Formula	System	Method	Remark	Result
methylated amorphous SiO2 as a model for SiOCH, with 2.8 Si–CH3 nm⁻² and 1.4 OH nm⁻²	Ge2H6 adsorbed, at a gas pressure of 10 Pa, in a 1.45 nm² simulation cell	transition-state theory on ωB97M-V//r2SCAN+rVV10	not checked against measurements; one patch of a glass that a learned potential made; the slab may have a lower form	log10 of the equilibrium fractional coverage by the intact molecule, ignoring reactions (250 °C) -7.8
non-crystalline HfO2 with 6.7 surface OH groups per square nanometer	tetrakis(dimethylamido)hafnium adsorbed on a full inhibitor layer of ethanethiol (bound by EtSH + OH* → C2H5S* + H2O; 3.3 per nm²), at a gas pressure of 10 Pa, in a 1.19 nm² simulation cell	transition-state theory on rev-vdW-DF2//r2SCAN+rVV10	not checked against measurements; one patch of a glass that a learned potential made; with estimated vibrations	log10 of the equilibrium fractional coverage by the intact molecule, ignoring reactions (250 °C) -16.0
amorphous Si3N4 with surface densities of 4.3 NH2 and 4.3 NH per nm²	aniline adsorbed, at a gas pressure of 10 Pa, in a 1.16 nm² simulation cell	transition-state theory on rev-vdW-DF2//r2SCAN+rVV10	not checked against measurements; one patch of a glass that a learned potential made; the reference surface relaxed to a lower form; the slab has a lower form	log10 of the equilibrium fractional coverage by the intact molecule, ignoring reactions (250 °C) -5.9
bare Mo(110)	MoO2Cl2 adsorbed on a full inhibitor layer of C6H6 (bound by C6H6 → C6H5* + ½ H2; 2.6 per nm²), 1.54 nm² cell, gas at 10 Pa	transition-state theory on optB88-vdW//r2SCAN+rVV10	not checked against measurements; it binds more strongly between the inhibitors; with estimated vibrations	log10 of the equilibrium fractional coverage by the intact molecule, ignoring reactions (400 °C) -3.9